First-principles data

Within PBE, Bi3CoMnSb in Pm, No. 6 (remark: doubtful: the cell and its end members may not have kept one structure) is found to have an energy of mixing from MnCoSb4 and MnCoBi4 in the P2/m structure of 9.402 meV/atom.